First-principles data

- (0001) face of ruthenium with 25% of its hcp hollows filled by oxygen in a 2×2 superstructure, surface Ru atom (bonded to 9 Ru, and to 2 C of the adsorbate; 1.0 Å below the adsorbate-free surface's top heavy atom) beside intact adsorbed Pt(MeCp)Me3, at a coverage of 0.99/nm²: r2SCAN on r2SCAN+rVV10 geometries (remark: partly dissociated, with a bond stretched by over 18%) Ru Bader charge (ground state) 0.09 e, Bader charge of Ru with the core hole (hole charge included) -0.20 e